compound	symmetry	system	theory	long-time d-shell moment in the paramagnet (maximum over sites) [Bohr magnetons]	largest instantaneous d-shell magnetic moment [Bohr magnetons]
FePd₈	I4/mmm	-	PBEsol+DMFT	3.111	3.204
Zr₂Ir₃Ni₃	Pmmm	-	PBEsol+DMFT	0.147	1.043
L12 CrPt3	Pm-3m	Au substituting for Cr, 12.5% Au	PBEsol+DMFT	3.545	3.783
Sc₅TiIn₆	Immm	(001) surface plane, 6.6 Å thin film	PBEsol+DMFT	1.198	1.903